First-principles data

MgO, Ce atom occupying a Mg lattice site, net charge +2 e
functional: r2SCAN meta-GGA
Ce displacement from the ideal lattice site: 0.00 Å